Simulation summary

Heusler TiCu2Al(1 1 0) surface, film 8.4 angstroms in thickness; HISS; work function 4.72 eV
CaMgAu2 in R-3m, (11-20) surface, 4.7 Å film; DFT (r2SCAN); work function 2.94 eV